{"formula": "HfTa2Fe3", "sg": "P4/mmm", "xc": "r2SCAN", "average DOS within approximately ±0.2 eV of the Fermi level [states/eV per atom]": 0.593, "spin polarization P close to the Fermi level [%]": 53.67, "largest atomic spin magnetic moment [μB]": 1.493, "orbital contribution to the magnetic moment of the most magnetic element [μB]": 0.020}